With LAK on r2SCAN geometries, we obtain for an In atom (bonded to 5 O; to 6 O without the defect; 3.98 Å from the defect) at an O vacancy holding one H (charge +1; as H on metal; the missing O was bonded to 2 Ga and 1 Zn; nearest metals Ga at 1.8 Å, Ga at 2.0 Å, Zn at 2.7 Å, Zn at 2.9 Å and Zn at 3.2 Å) in amorphous InGaZnO$_4$ generated with a cooling rate of 3 K/ps (remark: such values missed their lab check, which had only other elements; a learned potential made the glass) a ¹¹⁵In quadrupolar coupling constant C_Q of -409 MHz.